Simulation summary

We ran r²SCAN ΔSCF on r²SCAN+rVV10 geometries on a surface Rh atom (bonded to 9 Rh, and to O of the adsorbate; 0.1 Å above the adsorbate-free surface's top heavy atom) beside intact adsorbed SO2 on bare Rh(111) (coverage 1.01 per nm²) and found that its Fermi-referenced Rh 3d5/2 XPS binding energy calibrated to a single measured peak is 307.07 eV, its Rh 3d5/2 chemical shift referenced to the substrate's own Rh 3d5/2 line is -0.15 eV, its Rh 3d5/2 XPS shift due to initial-state effects, measured from the substrate's own peak is -0.24 eV and its final-state (screening) contribution to the Rh 3d5/2 binding energy shift from the substrate line is 0.09 eV.